Computed values

AlN(0001) with 3/4 ML NH$_{2}$ and 1/4 ML NH$_{3}$ on the top-layer Al atoms, reaction N-H* + RuCpEt(CO)2 → N-Ru(C5H5)(CO)2* + C2H6 (RuCpEt(CO)2 = dicarbonyl(cyclopentadienyl)(ethyl)ruthenium), 1.00 nm² cell
functional: r2SCAN+rVV10
remark: the polar slab has an unscreened field
d$_{TS}$(H–C) of the bond formed in the reaction: 1.30 Å
d$_{TS}$(Ru–N) of the bond formed in the reaction: 3.61 Å
d$_{TS}$(N–H) of the bond cleaved in the reaction: 1.70 Å
d$_{TS}$(Ru–C) of the bond cleaved in the reaction: 2.35 Å
lower limit on the imaginary-mode wavenumber at the TS: 973 1/cm

a-Al$_{2}$O$_{3}$ with an OH site density of 7.2 sites/nm², reaction O-H* + Ru(EtCp)2 → O-Ru(EtCp)* + EtCpH (Ru(EtCp)2 = bis(ethylcyclopentadienyl)ruthenium), 1.11 nm² cell
functional: r2SCAN+rVV10
remark: one patch of a glass that a learned potential made; the slab has a lower form
d$_{TS}$(H–C) of the bond formed in the reaction: 1.12 Å
d$_{TS}$(Ru–O) of the bond formed in the reaction: 3.01 Å
d$_{TS}$(O–H) of the bond cleaved in the reaction: 1.93 Å
smallest of the 5 scissile ruthenium–carbon bond distances at the transition state: 2.19 Å
longest of the 5 scissile Ru–C bond lengths in the TS geometry: 2.43 Å
lower limit on the imaginary-mode wavenumber at the TS: 122 1/cm